Computed values

We ran SevenNet-l3i5 (machine-learned potential) on Zr5NbN6 (space group P-6m2) and found that its G_Hill is 128.0 GPa, its Young's modulus (Voigt–Reuss–Hill average) is 327.6 GPa, its C11 is 416.6 GPa, its C12 is 166.7 GPa, its C13 is 149.3 GPa and its C33 is 471.1 GPa. We ran PBEsol on Rb2Li2SnO4 (space group C2/m) and found that its electron effective mass m* is 0.38 m_0.